According to r²SCAN+rVV10, the reaction Ru(dmbd)(CO)3 → Ru(CO)3* + dmbd* (Ru(dmbd)(CO)3 = tricarbonyl(2,3-dimethylbutadiene)ruthenium) at a full inhibitor layer of butylphosphonic acid (bound by BuPO3H2 → PC4H10O3* + ½ H2; 5.4 per nm²) on bare Cu(111) surface (lateral cell area: 1.48 nm²) (remark: not checked against measurements; a surface atom is drawn up, over an unknown barrier; its electronic state is in doubt; the top may be a constrained point on the way into the layer) has an ETS relative to the separated reactants of 3.40 eV.
According to HSE06 on r²SCAN geometries, a Ga atom (neighbours O at 1.81, 1.83, 1.84 and 2.02 Å; nearest metal Ga at 2.88 Å; 4.67 Å from the defect) at an O vacancy holding one H (charge 0; as H on metal; the missing O was bonded to 3 Ga; nearest metals Ga at 1.8 Å, Ga at 2.0 Å, Ga at 2.6 Å, Ga at 2.7 Å and Ga at 3.0 Å) in Ga2O3 in the amorphous state (remark: not checked against measurements; a learned potential made the glass; it may ionize in a larger cell; this method's Ga and In couplings were 30 to 70% too small in two measured radicals; the isotropic part lacks core polarization; this form is never the stable one in HSE06) has a ⁶⁹Ga isotropic HFC constant of 171 MHz, a smallest-magnitude principal value of the ⁶⁹Ga hyperfine tensor of 162 MHz, a ⁶⁹Ga HFC tensor principal value of intermediate magnitude of 163 MHz and a largest-magnitude principal value of the ⁶⁹Ga hyperfine tensor of 186 MHz.
At the harmonic transition-state theory on r²SCAN+rVV10//rev-vdW-DF2 level, the reaction Ir(Me-amd)(CO)2* + O* → Ir(Me-amd)(CO)* + CO2* on Ir(111) (Me-amd: N,N'-dimethylacetamidinate) (remark: the same calculation in rev-vdW-DF2 missed its lab check on barriers) shows a log10 of the forward rate constant in site⁻¹ s⁻¹ at 200 °C and unit coverages of -4.3, a log10 of the forward rate constant in site⁻¹ s⁻¹ at 300 °C and unit coverages of -1.5, a log10 of the forward rate constant in site⁻¹ s⁻¹ at 400 °C and unit coverages of 0.5 and a log10 of the reverse rate constant in s⁻¹ at 300 °C, per site at unit coverages of 3.1.
At the PBEsol ΔSCF on r²SCAN+rVV10 geometries level, a Si atom (in SiH3; bonded to 3 H, and to Si of the surface) of reacted Si2H6 (split into SiH3 (on Si) and H4OSi (with OH from the slab, with no bond to the surface)) on Si(100)-(2×1) with every dimer capped by one OH and one H, the OH groups aligned on one side of the row (at a coverage of 0.85/nm²) (remark: not checked against measurements; other products may be lower) shows a Si 2p3/2 binding energy shift relative to Si bonded to 3 H and Si in gas-phase Si2H6 of -2.04 eV.
According to HSE06 + Boltzmann transport with a constant mean free path, LaAuSn (space group #186) (cell and coordinates from the r²SCAN meta-GGA) (remark: the same calculation in r2SCAN missed its lab check; its Fermi surface is small, so slight doping could change this greatly) has a Hall carrier density at 295 K from the absolute value of the average Hall coefficient of 0.290 ×10²² cm⁻³ and a Hall mobility at 295 K normalized to a 1 nm mean free path of 0.936 cm² V⁻¹ s⁻¹.
According to LAK on r²SCAN geometries, an In atom (neighbours O at 2.08, 2.09, 2.11, 2.28 and 2.34 Å; nearest metal Zn at 3.04 Å; 4.16 Å from the defect) at an O vacancy (charge +1; the missing O was bonded to 1 In and 3 Zn; nearest metals Zn at 1.5 Å, Zn at 2.1 Å, In at 2.5 Å, Zn at 3.5 Å and Ga at 3.6 Å) in a-InGaZnO (In:Ga:Zn = 2:1:2) (remark: not checked against measurements; a learned potential made the glass; it may ionize in a larger cell; the isotropic part lacks core polarization; this form is never the stable one in HSE06) has a Fermi contact term for ¹¹⁵In of 70.1 MHz, a ¹¹⁵In hyperfine coupling tensor principal component (smallest in magnitude) of 69.0 MHz, an A_mid(¹¹⁵In) (hyperfine principal value of intermediate magnitude) of 69.7 MHz and a largest-magnitude principal value of the ¹¹⁵In hyperfine tensor of 71.6 MHz.
At the r²SCAN level, SiGe:Sb (F-43m, N_Sb = 3.7×10²⁰ cm⁻³, 1.56% of Ge sites) (periodically doped ordered alloy, neutral impurities, r2SCAN cell parameters from before doping) (remark: not checked against measurements) shows a change in the Fermi level's height above the CBM on including SOC (rigid bands of the undoped host filled with as many electrons) of 0.000 eV.
According to ωB97M-V//ωB97X-D3(BJ), gaseous CH2FI (name: fluoroiodomethane) has a cation energy change on optimisation from the neutral molecule's geometry of -0.07 eV.
According to LAK on r²SCAN geometries, a Zn atom (neighbours O at 1.89, 2.01, 2.07 and 2.14 Å; nearest metal Zn at 2.79 Å; 2.21 Å from the defect) at an O vacancy (charge +1; the missing O was bonded to 2 Ga and 1 Zn; nearest metals Ga at 1.7 Å, Ga at 1.7 Å, Zn at 2.2 Å, Zn at 2.7 Å and Zn at 3.6 Å) in amorphous Ga-Zn oxide (Ga:Zn = 1:2) (remark: a learned potential made the glass; this form is never the stable one in HSE06) has a local s spin magnetization inside the PAW sphere of -0.002 electrons, an on-site p spin magnetisation within the PAW radius of 0.002 electrons and a d-orbital spin population in the atom's PAW sphere of 0.008 electrons.
According to transition-state theory on optB88-vdW//r²SCAN+rVV10, the reaction [C2H5S]* + Ru(EtCp)2 → EtCp* + [C2H5S]Ru(EtCp) (Ru(EtCp)2 = bis(ethylcyclopentadienyl)ruthenium) at a full inhibitor layer of diethyl sulfide (bound by Et2S → C2H5S* + C2H5*; 2.5 per nm²) on bare Ru(0001) surface (in-plane cell area 1.57 nm², pressure of the gas 10 Pa) (remark: not checked against measurements; from a constrained structure, not a true saddle; with estimated vibrations) has a lg(k/s⁻¹) for the reaction starting from the adsorbed state, 250 °C of -7.4.
According to r²SCAN on r²SCAN+rVV10 geometries, a surface Si atom (bonded to Si and Ge, and to 2 O of the adsorbate; 0.1 Å above the adsorbate-free surface's top heavy atom) beside reacted H2O2 (split into 2 × OH (on Si)) on H:Si0.5Ge0.5(100)-(2×1) with both atoms of every dimer singly H-terminated (at a coverage of 0.82/nm²) (remark: one random arrangement of the alloy; other products may be lower) has a net Bader charge of the silicon atom in the ground state of 1.84 e and a q_Bader(Si) with the core hole (hole charge included) of 1.17 e.
According to PBE0-D3(BJ)//ωB97X-D3(BJ), the gas-phase electron-impact dissociative ionization e + PtO(OH) → Pt(OH)⁺ + O + 2e (remark: not checked against measurements) has a 0 K thermochemical threshold energy of 13.45 eV.
At the r²SCAN+rVV10 level, MoCl5 adsorbed on a full inhibitor layer of octylphosphonic acid (bound by OctPO3H2 + NH2* → PC8H18O3* + NH3; 4.3 per nm²) on amorphous Si3N4 with 4.3 NH2 and 4.3 NH per nm² (1.16 nm² cell) (remark: one patch of a glass that a learned potential made; the slab has a lower form) shows a minimum Cl(molecule)–H(inhibitor) distance of 2.74 Å, a vertical distance of the precursor's Mo above the undisturbed layer's highest heavy atom of 0.4 Å and a net Bader charge of the adsorbed molecule of -0.01 e.
According to PBEsol, In and Y co-doped wurtzite AlN (12.5% and 12.5% of cation sites, respectively) (cell and ions relaxed to zero stress, single Al36In6Y6N48 SQS cell) (remark: the same calculation in r2SCAN+rVV10 missed its lab check) has a basal-plane high-frequency permittivity ε∞,11, 3 ∥ c of 5.33 and an extraordinary component of the high-frequency dielectric tensor, E ∥ c of 5.55.
According to r²SCAN+rVV10, Si+Ce co-substituted HfO2 with the tetragonal P42/nmc structure (cation-site fractions: 6.25% Si, 6.25% Ce) (cell and ions relaxed to zero stress, single Hf28Si2Ce2O64 SQS cell) (remark: not checked against measurements; the tetragonal cell is distorted, and is tetragonal only on average; the cell is held, and may deform if free) has a direction-averaged optical permittivity of 4.77.
At the r²SCAN level, a complex of a F atom occupying an O lattice site and the H interstitial in polar orthorhombic hafnium oxide (space group #29) (charge 0, at a 3-fold site of O, C1 symmetry, atom: the defect's F, with 1 H, 4 Hf and 5 O as neighbours) shows an on-site force constant along the stiffest axis (all other atoms fixed) of 15.2 eV/Å², a middle eigenvalue of the on-site force-constant matrix with all other atoms held fixed of 7.19 eV/Å² and a smallest eigenvalue of the on-site force-constant matrix with all other atoms held fixed of 5.71 eV/Å².
According to ωB97X-D3(BJ), gaseous Rh(acac)2⁻ (singlet, anion of: bis(acetylacetonato)rhodium) has a ZPE of 6.158 eV.
According to PBEsol, interfacial C in the Rh(111)/Ti-TiN(111) coincidence interface (Ti-terminated TiN) (interfacial solute density of one atom per 1.00 nm², 16:13 surface cells in coincidence at 13.9°, TiN side strained by -0.4% and -0.4%) (remark: the same calculation in r2SCAN missed its lab check; an idealized interface, with no sites tried inside the TiN; the conductor would break within itself first) has a Rice-Wang change in work of separation per solute atom, solute on the Rh fracture surface (negative if embrittling) of 0.10 eV.
At the r²SCAN+rVV10 level, the reaction C5H15N2Si* + H* → CH4 + C4H12N2Si* at a full inhibitor layer of tris(dimethylamino)(methyl)silane (bound by SiMe(NMe2)3 + H* → SiC5H15N2* + C2H7N; 1.4 per nm²) on a-SiO2 with an OH site density of 4.1 sites/nm² (lateral cell area: 1.45 nm²) (remark: one patch of a glass that a learned potential made; the saddle may be that of another motion; the slab has a lower form) shows a dTS(H–C) of the bond formed in the reaction of 1.11 Å, a dTS(Si–C) of the bond cleaved in the reaction of 2.98 Å, a dTS(O–H) of the bond cleaved in the reaction of 2.09 Å, a TS imaginary frequency (lower bound) of 55 cm⁻¹ and a zero-point energy (ZPE) correction to the activation barrier of -0.03 eV.
According to transition-state theory on rev-vdW-DF2//r²SCAN+rVV10, tetrakis(dimethylamido)zirconium adsorbed on Cu native-oxide surrogate, Cu2O(100) with 5.6 bridging OH per square nanometer (lateral cell area: 1.43 nm²) (remark: not checked against measurements; includes a rearrangement of the surface) has an Arrhenius E_des for intact molecular desorption at 250 °C of 1.06 eV, a 150 °C rate constant for desorption as the intact molecule, as log10(k/s⁻¹) of 10.6 and a 250 °C rate constant for desorption as the intact molecule, as log10(k/s⁻¹) of 13.0.
At the scalar-relativistic r²SCAN level, a pair of neutral Ne and Cd atoms in vacuum (lowest-energy state found, zero impact parameter, as a function of c.m. collision energy) (remark: not checked against measurements) shows a distance of closest approach r0 at E = 1000 eV of 0.4924 Å and a distance of closest approach r0 at E = 3000 eV of 0.3231 Å.
According to LDA, a perovskite SrTiO3 supercell of 4 formula units with 2 Sr replaced by Na and 1 O removed (lowest-energy ordering found, stress-free Cm structure, pseudocubic setting with a ≤ b ≤ c, clamped single-domain response at 0 K) (remark: the same calculation in r2SCAN+rVV10 missed its lab check; omits the quantum motion that keeps real SrTiO3 non-polar) has an average total (electronic + ionic) dielectric constant of 28.3, a static dielectric tensor component εaa of 38.8, a b-axis static k value of 23.0 and a zero-frequency relative permittivity for E ∥ c of 23.0.
According to transition-state theory on r²SCAN+rVV10, the reaction Si-CH3 + NH3 → Si-NH2 + CH4 of one molecule with one Si-CH3 bond in porous organosilicate glass (SiCOH) with two methyl groups to three Si (modelled as Si27C18O45H54) (at one 1.84 Å bond picked as typical, with the attacked Si bonded to 3 O and 1 C, and the leaving C to 3 H and 1 Si at angles of 109°, 111° and 112° to the bond) (remark: not checked against measurements; the glass is a bond-switching model; may be several orders of magnitude too high; no tunnelling or back reaction) has a log₁₀ k (k in s⁻¹, from the reactant complex, 25 °C) of -31.2 and a log10 of the rate in s⁻¹, normalized per bond, at the equilibrium gas loading for 1 bar and 25 °C of -31.5.
According to r²SCAN+rVV10, t-phase ZrO2 (P42/nmc) with 3.12% Mg (cation-site basis) and 1.56% compensating O vacancies (O-site basis) (cell and ions relaxed to zero stress, single Zr31MgO63 SQS cell) has a density (ρ) of 5.990 g/cc and an effective frequency of the polar lattice vibrations of 210 cm⁻¹.